DFT (r2SCAN) run on BaZn2Si2O7 [Cmcm] finished: electronic permittivity = 2.88, ionic permittivity = 6.05, refractive index = 1.70, birefringence = 0.047, reflectance below the gap = 0.067, electronic polarisability = 15.5 Å³ per formula unit
hybrid DFT (HSE06) run on Ba2CaSeO6 [Fm-3m, no. 225] finished: electronic permittivity = 3.70, refractive index = 1.92, birefringence = 0.000, reflectance below the gap = 0.100, electronic polarisability = 15.6 Å³ per formula unit
hybrid DFT (HSE06) run on CaMg2MoN4 [Pmn21] finished: electronic permittivity = 4.74, refractive index = 2.18, birefringence = 0.053, reflectance below the gap = 0.137, electronic polarisability = 14.8 Å³ per formula unit
r2SCAN and HSE06 run on EuSnF7 [P2_1, no. 4] finished: electronic permittivity = 2.13, ionic permittivity = 4.52, refractive index = 1.46, birefringence = 0.012, reflectance below the gap = 0.035, electronic polarisability = 9.15 Å³ per formula unit
hybrid DFT (HSE06) run on P2-NaCoO2 finished: electronic permittivity = 4.51, refractive index = 2.12, birefringence = 0.533, reflectance below the gap = 0.129, electronic polarisability = 4.81 Å³ per formula unit
hybrid DFT (HSE06) run on Rb3Mn2Br7 [I4/mmm, no. 139] finished: electronic permittivity = 3.14, refractive index = 1.77, birefringence = 0.030, reflectance below the gap = 0.077, electronic polarisability = 38.5 Å³ per formula unit
hybrid DFT (HSE06) run on pyrochlore Sc2Si2O7 [Fd-3m] finished: electronic permittivity = 3.85, refractive index = 1.96, birefringence = 0.000, reflectance below the gap = 0.105, electronic polarisability = 11.6 Å³ per formula unit; vs lab value: Sc2Si2O7 (C2/m): refractive index 1.785 (at 589 nm, middle principal value)
r2SCAN+rVV10 and PBEsol+U run on BaMnSn2Se4 [Cmcm, no. 63] (remark: has imaginary modes) finished: electronic permittivity = 12.7, refractive index = 3.56, birefringence = 0.222, reflectance below the gap = 0.316, electronic polarisability = 43.0 Å³ per formula unit, highest polar longitudinal frequency = 241 cm-1
hybrid DFT (HSE06) run on La2Ti2O7 [Cmc2_1, no. 36] finished: electronic permittivity = 4.71, refractive index = 2.17, birefringence = 0.075, reflectance below the gap = 0.136, electronic polarisability = 18.4 Å³ per formula unit
hybrid DFT (HSE06) run on Sr3GeSe4 [Pmn2_1, no. 31] finished: electronic permittivity = 5.68, refractive index = 2.38, birefringence = 0.091, reflectance below the gap = 0.167, electronic polarisability = 34.2 Å³ per formula unit
hybrid DFT (HSE06) run on LiBeSb [P6_3mc, no. 186] finished: electronic permittivity = 11.5, refractive index = 3.39, birefringence = 0.110, reflectance below the gap = 0.297, electronic polarisability = 9.43 Å³ per formula unit
hybrid DFT (HSE06) run on NaAsF6 [Fm-3m, no. 225] finished: electronic permittivity = 1.68, refractive index = 1.30, birefringence = 0.000, reflectance below the gap = 0.017, electronic polarisability = 5.66 Å³ per formula unit
hybrid DFT (HSE06) run on Rb2UO4 [I4/mmm, no. 139] finished: electronic permittivity = 3.33, refractive index = 1.82, birefringence = 0.158, reflectance below the gap = 0.085, electronic polarisability = 13.8 Å³ per formula unit
hybrid DFT (HSE06) run on MoO3 [Pna2_1, no. 33] finished: electronic permittivity = 4.88, refractive index = 2.21, birefringence = 0.415, reflectance below the gap = 0.142, electronic polarisability = 7.31 Å³ per formula unit; vs lab value: MoO3 (Pnma): electronic permittivity 5.7, refractive index 2.3
hybrid DFT (HSE06) run on Tl3Ga9O2S13 [P-6, no. 174] finished: electronic permittivity = 5.27, refractive index = 2.29, birefringence = 0.012, reflectance below the gap = 0.154, electronic polarisability = 84.0 Å³ per formula unit
hybrid DFT (HSE06) run on SrCo(PO4)2 [C2/m, no. 12] finished: electronic permittivity = 4.21, refractive index = 2.05, birefringence = 0.356, reflectance below the gap = 0.119, electronic polarisability = 17.6 Å³ per formula unit
DFT (r2SCAN) run on Ba3MgGe2O8 [P-3m1] (remark: has imaginary modes) finished: electronic permittivity = 3.45, refractive index = 1.86, birefringence = 0.062, reflectance below the gap = 0.090, electronic polarisability = 22.5 Å³ per formula unit, highest polar longitudinal frequency = 873 cm-1
r2SCAN+U and HSE06 run on MgCoCr4O8 [I-4m2, no. 119] finished: electronic permittivity = 4.32, ionic permittivity = 4.77, refractive index = 2.08, birefringence = 0.003, reflectance below the gap = 0.123, electronic polarisability = 18.2 Å³ per formula unit
DFT (r2SCAN) run on Ti3Ni4Bi2Sb2 [I-42m, no. 121] finished: electronic permittivity = 21.5, ionic permittivity = 5.33, refractive index = 4.64, birefringence = 0.018, reflectance below the gap = 0.416, electronic polarisability = 43.4 Å³ per formula unit
DFT (r2SCAN) run on monoclinic Mg2B2O5 finished: electronic permittivity = 2.69, ionic permittivity = 4.01, refractive index = 1.64, birefringence = 0.062, reflectance below the gap = 0.059, electronic polarisability = 7.33 Å³ per formula unit; vs lab value: refractive index 1.639 (suanite, at 589 nm, biaxial crystal)
DFT (r2SCAN) run on BaGe6N8 [Imm2] finished: electronic permittivity = 5.12, ionic permittivity = 8.34, refractive index = 2.26, birefringence = 0.065, reflectance below the gap = 0.150, electronic polarisability = 28.7 Å³ per formula unit
r2SCAN and HSE06 run on Ba2BiRuO6 [Fm-3m, no. 225] (remark: has imaginary modes) finished: electronic permittivity = 6.92, refractive index = 2.63, birefringence = 0.000, reflectance below the gap = 0.202, electronic polarisability = 24.2 Å³ per formula unit, highest polar longitudinal frequency = 672 cm-1
hybrid DFT (HSE06) run on hexagonal WO3 [P6/mmm, no. 191] finished: electronic permittivity = 5.90, refractive index = 2.43, birefringence = 0.101, reflectance below the gap = 0.174, electronic polarisability = 8.85 Å³ per formula unit; vs lab value: WO3 (P21/c): electronic permittivity 5 (300 K), refractive index 2.5 (single crystal, 298 K, mean of principal indices, modified Chaulnes method), size of the birefringence 0.42 (single crystal, 298 K, maximum birefringence, modified Chaulnes method)
DFT (r2SCAN) run on Cu3PSe3S [Cm, no. 8] finished: electronic permittivity = 12.6, ionic permittivity = 1.71, refractive index = 3.55, birefringence = 0.164, reflectance below the gap = 0.314, electronic polarisability = 29.7 Å³ per formula unit